Calculated properties

compound	space group	theory	remark	result
Ca4Bi4UO13	P4/m	r2SCAN+rVV10	-	density 5.53 g/cm3; signed distance to the hull of all other phases (positive above) 174 meV per atom; cohesive energy E_c 5.14 eV/atom
orthorhombic Rb₂MgMn₂ZnAs₄	C222	r2SCAN	-	net magnetization 0.80 μB/atom
trigonal copper magnesium aluminum telluride (CuMg₃AlTe₅)	P3m1	HSE06	-	computed direct gap E_g^dir 0.79 eV
ZnMoN2	P63mc	r2SCANh	-	computed bandgap energy 0.79 eV
tetragonal neodymium magnesium germanide (Nd₂MgGe₂)	P4/mbm	r2SCAN	4f moments left out	net magnetization 0.00 μB/atom
ThCr2Si2-type BaPd₂As₂	I4/mmm	r2SCAN	-	density 7.80 g/cm3; signed distance to the hull of all other phases (positive above) 25 meV per atom; cohesive energy E_c 4.02 eV/atom; N(E_F) 0.43 per eV per atom
Sr6MgCu22	Fm-3m	r2SCAN	the magnetic order is undecided	largest local moment 0.02 Bohr magnetons; J_s 0.02 T; magnitude of the spin polarisation P at the Fermi energy 5 %
orthorhombic intermetallic YPtIn₂	Cmcm	r2SCAN	-	density 9.70 g/cm3; signed distance to the hull of all other phases (positive above) -5 meV per atom; cohesive energy E_c 4.54 eV/atom; N(E_F) 0.36 per eV per atom